Q: What does PBEsol on HSE06 geometries give for the copper-silicon pair (Cu_{i}–Si_{Hf}) in monoclinic HfO2 (space group P2_1/c) (charge +2, spin 1/2, about C1 symmetry, nucleus: O with 1 Cu at 1.95 Å and 3 Hf at 2.13 to 2.27 Å, 1.95 Å from the atom with the most spin)?
A: The isotropic ¹⁷O hyperfine coupling a is -31.0 MHz, the axial ¹⁷O hyperfine coupling b (A∥ = a + 2b) is -17.0 MHz, the quadrupole coupling eQVzz/h of ¹⁷O is -3.66 MHz and the net spin on the atom (in its Voronoi cell) is 0.102 electrons.